Computed values

compound, space group, method, net magnetization [μB/atom]
tetragonal Pd2MnV, "P4/mmm, #123", DFT (r2SCAN), 0.42
cubic Hf3CaBa4O12, "Im-3m, #229", DFT (r2SCAN), 0.10